Formula  Case  Functional  Remark  Result
amorphous SiO2 between TiN(001) electrodes with 1.7 more O per nm²  N atom (bonded to 6 Ti at 2.05 to 2.20 Å; bonded to the added Ti; in the electrode's outer plane) at Ti on Si's site (2.1 Å into the amorphous SiO2 from the electrode's outer plane) in a stack  r2SCAN meta-GGA  one small model of the interface  ground-state Bader charge of N -1.89 e
Ru_i in amorphous TeO$_2$  defect charge 0, ensemble average over cells  r2SCAN meta-GGA  a learned potential made the glass  Bader net charge q$_B$ of Ru at the top of the migration barrier 0.44 e; total spin moment at the transition state (TS) of the hop 0.0 μ_B; first-neighbor distance of Ru at the saddle point for migration 2.03 Å; strain energy of the amorphous host at the migration saddle point 1.42 eV